{"formula": "BaLaAlO4", "sg": "P212121", "case": "temperature: 600", "xc": "DFT-HSE06", "BTE-predicted c-direction phonon thermal conductivity κph at 600 K in HSE06 [W/(m K)]": 1.32}